Simulation summary

Compound & Case & Theory & Remark & Calculated mean energy of the third-lowest majority-spin Mo d level in the gap (above the valence band edge) [eV] & Calculated bottom of the third-lowest majority-spin Mo d level in the gap (above the valence band edge) [eV] & Calculated top of the third-lowest majority-spin Mo d level in the gap (above the valence band edge) [eV] & Filling of the third-lowest majority-spin Mo d level in the gap [%] & Share on Mo of the third-lowest majority-spin Mo d level in the gap [%] \\
\hline
rutile GeO2 (P42/mnm) with Mo on 4.17% of the Ge sites (1.5×10²¹ cm⁻³) & periodic array of neutral dopants, at the undoped r2SCAN lattice, no spin-orbit coupling & TASK on r2SCAN geometries & not checked against measurements & 2.84 & 2.82 & 2.86 & 0.0 & 76 \\